Simulation summary

| formula | symmetry | case | experiment | method | remark | result |
|---|---|---|---|---|---|---|
| Al3N2P | No. 36 | - | - | r2SCAN | - | unit-cell parameter a 10.13 Å; b 5.760 Å; c lattice constant 5.333 Å; crystal density 2.986 g/cc; average nearest-neighbor distance 1.981 Å; mean separation ⟨d⟩ between phosphorus and its 4 closest neighbors 2.340 Å |
| BaAuSn3 | No. 107 | In_{Au} defect, 1/5 substitution | - | r2SCAN | doubtful | substitution energy 0.99 eV |
| GaAl5P6 | No. 115 | B_{Al} defect (site 3 of 3), 1/20 substitution | - | HSE06 | - | calculated largest E_g near the Fermi energy 2.173 eV; calculated electronic gap between occupied and empty levels 2.173 eV |
| Sr2Pb2SiGe | No. 31 | - | - | HSE06 | doubtful: it includes the strain energy of another functional's geometry | formation enthalpy -0.28 eV/atom |
| KNa2VSe4 | - | thin film exposing the (100) face, approximately 11 Å thick, indexed in the ordered unit cell, with S on the outermost Se sites | - | PBEsol | - | conduction band minimum below the vacuum level 4.47 eV |
| D019 WIr3 | P63/mmc | (10-11) surface, 9.7 Å film | - | PBEsol | doubtful | density of states within about 0.2 eV of the Fermi energy 0.830 states/eV per atom |
| IrCo8 | No. 139 | - | - | BEEF-vdW | - | density of states within about 0.2 eV of the Fermi energy 1.211 states/eV per atom; spin polarization near the Fermi level -58.74 %; max. atomic spin moment m_s 1.671 Bohr magnetons |
| ZnSnO3 | No. 155 | - | ZnSnO3 (phase not stated): band gap 3.5 eV (1e+20 carriers per cm³) | HSE06 | - | calculated largest E_g near the Fermi energy 3.041 eV; calculated electronic gap between occupied and empty levels 3.041 eV |
| Li2IrSi3 | No. 194 | neutral Si_{Li} defect, supercell size: 36 atoms, reference: pure elements | - | PBEsol | - | defect formation enthalpy ΔH_f 1.54 eV |
| (110) SnPo surface | No. 216 | thickness t = 10.2 Å | - | HSE12 | - | calculated VBM–CBM gap 1.10 eV |
| TiVCrMn | No. 216 | - | - | r²SCAN+rVV10 | doubtful: it includes the strain energy of another functional's geometry | formation enthalpy 0.03 eV/atom |
| AcYTl2Se4 | No. 10 | Cd_{Tl} defect (site 1 of 2), 1/8 substitution | - | r2SCAN | - | unit-cell parameter a 7.569 Å; b 4.358 Å; c lattice constant 8.047 Å; ⟨d⟩ from the doped site to its 6 NNs 3.207 Å; change in cell volume per atom -1.186 % |